In6Pb (R-3) by r2SCAN meta-GGA -> atomic volume 27.3 Å³/atom
chalcopyrite GaAgTe$_{2}$ by r2SCANh -> optical dielectric constant 8.85, frequency of the softest optical mode at the Brillouin-zone center 32 cm-1, top of the phonon spectrum at Γ with the LO–TO correction applied 219 cm-1 [lab value: electronic permittivity = 11 (along c, 300 K)]
Ba2PrOsO6 (C2/m) by Boltzmann equation in r2SCAN (remark: without scattering by spins) -> ratio of largest to smallest principal lattice thermal conductivity at 300 K from the phonon Boltzmann equation at the r²SCAN level 1.12, minimum over directions of the lattice thermal conductivity κ$_{l}$ at 300 K from r2SCAN Boltzmann transport 1.75 W m-1 K-1, lattice thermal conductivity (κ$_{xx}$ + κ$_{yy}$ + κ$_{zz}$)/3 at 300 K in r2SCAN 1.86 W m-1 K-1
CuSrO$_{2}$ (#63) by r2SCAN+U -> formation enthalpy -1.99 eV atom⁻¹
AlCuTeS (#9) by HSE06 hybrid DFT -> theoretical minimum direct band gap 2.51 eV
RhAlO$_{3}$ (#11), temperature: 300 by Boltzmann equation in PET-MAD, on a structure that the potential relaxed and DFT didn't -> average κ$_{L}$ at 300 K (MLIP, BTE) 31.27 W m-1 K-1, lattice thermal conductivity along the most conductive direction at 300 K from the Boltzmann transport equation with a machine-learned potential 50.59 W m-1 K-1, smallest eigenvalue of κ$_{lat}$ (ML potential, phonon BTE, T = 300 K) 19.96 W m-1 K-1, max-to-min anisotropy ratio of the phonon thermal conductivity at 300 K from BTE calculations with a machine-learned force field 2.53, direction-averaged LTC in the isotopically pure limit at 300 K (MLP-based phonon BTE) 31.30 W m-1 K-1, mean relative phonon linewidth at 300 K (BTE, machine-learning potential) 1.11 %
PtFe$_{3}$ (#194) by r2SCAN meta-GGA -> largest atomic magnetic moment 3.11 μB, saturation magnetization 2.08 T, absolute DOS spin polarization at E$_{F}$ 60 %, E(lowest non-FM order) − E(FM) 92 meV per magnetic atom [lab value: PtFe3 (Cu3Au (L1_2) type, ordered, Pm-3m): saturation moment per atom = 2.2 μB (extrapolated to 0 K, magnetization); PtFe3 (ordered fcc, Pm-3m): ordered moment = 2.7 μB (for Fe)]
anti-ThCr2Si2-type BiLa$_{2}$O$_{2}$(101) slab by r2SCAN meta-GGA -> work function φ 3.57 eV